AgInSeS (I2<sub>1</sub>2<sub>1</sub>2<sub>1</sub>) by HISS → mixing enthalpy with respect to I-42d AgInSe<sub>2</sub> and I-42d AgInS<sub>2</sub> 4.305 meV per atom